Calculated properties

r²SCAN predicts that LaIr2 (Fd-3m) has a mean free path of electrons at 300 K of 6.698 nm.

GGA-PBEsol predicts that Ca3SiN (No. 221) (in the unit cell of Ca3GeN) has a mean free path of electrons at 300 K of 3.657 nm.